Simulation summary

r2SCAN run on (103)-oriented NbTi3LaN5 surface [Pmm2, no. 25] finished: surface formation energy = 1.4 J m⁻²
r2SCAN run on (010)-oriented TaTeI3 surface [C2/c, no. 15] finished: surface formation energy = 0.0 J m⁻²
r2SCAN run on Li4TaSb11O32 [Fmmm], (311) surface (remark: may be polar) finished: surface formation energy = 1.2 J m⁻²
PBEsol run on (110)-oriented CuLiO surface [I4/mmm, no. 139] finished: surface formation energy = 0.4 J m⁻²
r²SCAN+rVV10 run on (001)-oriented Ga2ZnCu4GeS8 surface [P-42m, no. 111] (remark: may be polar) finished: surface formation energy = 1.4 J m⁻²
r2SCAN run on (10-14)-oriented GaCo3Fe2 surface [P-3m1, no. 164] finished: surface formation energy = 2.4 J m⁻²
r2SCAN run on (001)-oriented Si17O6N14 surface [P2_1, no. 4] finished: surface formation energy = 2.1 J m⁻²
r2SCAN run on (130)-oriented Ta5C4H surface [I4/m, no. 87] finished: surface formation energy = 1.9 J m⁻²
r2SCAN run on (114)-oriented Rh4Ni6Ac5B10C5 surface [I-4m2, no. 119], nonmagnetic calculation finished: surface formation energy = 1.4 J m⁻²
r2SCAN run on (110)-oriented Zn3Sc3N surface [Fd-3m, no. 227] finished: surface formation energy = 1.7 J m⁻²
r2SCAN run on (001)-oriented Sr4Ba3Ge13 surface [P2_1/m, no. 11] finished: surface formation energy = 0.3 J m⁻²
r2SCAN run on stannite Cu2HgSnSe4 [I-42m], (001) surface finished: surface formation energy = 0.3 J m⁻²
r2SCAN run on (0001)-oriented Au2Ti3B4 surface [P-3m1, no. 164] finished: surface formation energy = 0.9 J m⁻²
r2SCAN run on (113)-oriented ZnIr2Ge2 surface [P-4c2, no. 116] (remark: perhaps lowered by a distortion) finished: surface formation energy = 1.6 J m⁻²
r²SCAN+rVV10 run on (31-42)-oriented Zr6FeBr12 surface [R-3, no. 148] finished: surface formation energy = 0.2 J m⁻²
r2SCAN run on (211)-oriented Heusler AlTiPd2 surface finished: surface formation energy = 1.8 J m⁻²
r2SCAN run on (21-31)-oriented OsRe3V3Ge surface [R-3m, no. 166] finished: surface formation energy = 3.1 J m⁻²
r2SCAN run on (02-21)-oriented Ir2La4O9 surface [P321, no. 150] (remark: may be polar) finished: surface formation energy = 1.1 J m⁻²
r2SCAN run on (213)-oriented anatase HfO2 surface finished: surface formation energy = 1.4 J m⁻²
r2SCAN run on (112)-oriented GaBeMg surface [Pnma, no. 62] finished: surface formation energy = 1.0 J m⁻²
r2SCAN run on (10-17)-oriented Ti2ScGeN2 surface [R-3m, no. 166] finished: surface formation energy = 1.6 J m⁻²
r2SCAN run on (11-1)-oriented HfGa5MnY17O36 surface [Cm, no. 8] finished: surface formation energy = 1.2 J m⁻²
r2SCAN run on Ni3Pt7 [C2/m], (510) surface finished: surface formation energy = 1.7 J m⁻²
r²SCAN+rVV10 run on (100)-oriented Bi15TlO8F32 surface [P1, no. 1] finished: surface formation energy = 0.5 J m⁻²
r²SCAN+rVV10 run on (100)-oriented Hg3Na16Te8 surface [I4/mmm, no. 139] finished: surface formation energy = 0.3 J m⁻²
r2SCAN run on ZnSiN2 [P-42c], (110) surface finished: surface formation energy = 2.2 J m⁻²
r2SCAN run on (100)-oriented Co8Ta5Ti3Li3Si8 surface [Amm2, no. 38], nonmagnetic calculation (remark: may be polar) finished: surface formation energy = 2.6 J m⁻²
r2SCAN run on (102)-oriented orthorhombic perovskite ScYO3 surface finished: surface formation energy = 1.6 J m⁻²
r2SCAN run on (110)-oriented Hf3Sc3Mg2N8 surface [C2/m, no. 12] finished: surface formation energy = 1.4 J m⁻²
r2SCAN run on (010)-oriented IrNiP6 surface [Pmmn, no. 59] finished: surface formation energy = 1.1 J m⁻²
r²SCAN+rVV10 run on (110)-oriented Os2TaHf surface [Fm-3m, no. 225] finished: surface formation energy = 2.4 J m⁻²
r2SCAN run on (0001)-oriented AlBiTeO6 surface [P-31c, no. 163] finished: surface formation energy = 0.8 J m⁻²